formula; space group; case; method; work function Φ [eV]
trigonal Ti4B2N3 (01-13) surface; P-3m1, No. 164; -; r2SCAN; 3.37
half-Heusler YPdBi; F-43m; (100) surface; r2SCAN; 3.53
hexagonal Mn3Pt (20-21) surface; P6_3/mmc, No. 194; -; r2SCAN; 4.37
hexagonal VGe2 (0001) surface; P6_222, No. 180; -; r2SCAN; 4.31
orthorhombic HoScNi (101) surface; Pnma, No. 62; without spin polarization; r2SCAN; 3.14
tetragonal Mn3Cu2As3 (112) surface; I4/mmm, No. 139; -; r2SCAN; 4.50
tetragonal Hg3Cd3In (110) surface; I4mm, No. 107; -; r2SCAN; 3.88
Sc2TcNi; P4/mmm; (001) surface; r2SCAN; 3.83